At the rev-vdW-DF2//r2SCAN+rVV10 level, the etch step (*O)3Si(NH2) + HCl(g) → (*O)2SiCl(NH2) + *OH (HCl breaking the Si-O back bond) on (101) face of α-cristobalite SiO2 carrying 4.9 NH2 per nm² (1.63 nm² surface cell) (remark: r2SCAN+rVV10 missed its lab check on barriers; a higher saddle may lie on the way; a proton is already shared or passed in the adsorbed state; the surface is metastable, as it has a lower form) shows an intrinsic activation barrier (referenced to the adsorbed reactants) of 1.75 eV.
At the rev-vdW-DF2//r2SCAN+rVV10 level, the removal of one surface atom as Rh(g) on O-covered Rh(111) at a coverage of 1.3 O atoms/nm², starting from the clean surface (0.75 nm² surface cell) (remark: not checked against measurements; an upper bound; its electronic state is in doubt; r2SCAN+rVV10's magnetism here may be an artefact) shows a minimum removal energy over the sites sampled, any ligands coming from the surface of 7.53 eV.
At the r2SCAN meta-GGA level, W on Hf's site next to interstitial H in HfZrO4 (Pc) (net spin 2 μB at charge -1 and 1 μB at charge -2, in a metastable form at charge -1) (remark: the host also self-traps holes; such barriers missed their lab check, and real ones can be far lower) shows a classical hole trapping barrier from configuration-coordinate potential energy curves, defect charge -2 before capture of 2.40 eV and a nonradiative hole capture barrier in the Marcus approximation, charge state -2 before capture of 1.61 eV.
At the LAK with a full core hole on r2SCAN geometries level, an O atom (neighbours In at 2.09 Å (which has 5 O), In at 2.09 Å (5 O), Zn at 2.17 Å (5 O), In at 2.39 Å (7 O)) in amorphous oxide with a metal composition of In:Ga:Zn = 3:2:1 (defect-free quenched configuration #6, spectral broadening 1 eV, measured ZnO peak used as the energy calibration standard) (remark: such values missed their lab check; a learned potential made the glass) shows a leading-edge position of the O K-edge XAS at σ_abs = 0.25 Mb of 531.39 eV, an O K-edge XAS centroid (528–548 eV) of 538.46 eV, an energy position of peak 1 of 5 in the O K-edge X-ray absorption near-edge structure of 533.0 eV, a photon energy of O K-edge absorption peak 2 of 5 of 535.7 eV, an oxygen K-edge NEXAFS peak position (3rd peak out of 5) of 540.1 eV and a location of the 4th of 5 maxima in the O K-edge absorption cross-section of 542.1 eV.
According to PBEsol on r2SCAN geometries, Ru migration by the interstitial mechanism in NiSi2 (Fm-3m) (remark: not checked against measurements) has a migration barrier in all three dimensions of 3.69 eV and a formation energy of the highest transition state for Ru migration, referenced to bulk Ru of 3.83 eV.
At the DD-RSH-CAM level, Si_As in luzonite Ga0.75Al0.25As (chemically ordered alloy) (remark: may be too deep; this method missed its lab check) shows a charge-state transition level (0/−1) referenced to the VBM of 0.30 eV and a charge-state transition level (0/−1) under the CBM of 1.59 eV.
At the ωB97M-V//ωB97X-D3(BJ) level, the gas-phase dissociative electron attachment e⁻ + AlMe2(NC4H8) → AlMe(NC4H8)⁻ + CH3 (ligand: pyrrolidino) (remark: not checked against measurements) shows a thermodynamic threshold energy at 0 K of 2.60 eV.
At the DD-PBE0 on HSE06 geometries level, B on N's site next to N on B's site in h-BN (P63/mmc) (at the measured lattice, charge +1, spin 1/2, about Cs symmetry, nucleus: B with 2 N at 1.38 to 1.41 Å and 1 B at 1.69 Å, 2.41 Å from the atom with the most spin) shows a ¹¹B Fermi contact term A_iso of -8.42 MHz, an axial part b of the boron-11 hyperfine tensor (where A∥ = a + 2b) of -1.84 MHz, an e²qQ/h for ¹¹B of 4.32 MHz and a net unpaired spin inside the atomic Voronoi polyhedron of 0.025 electrons.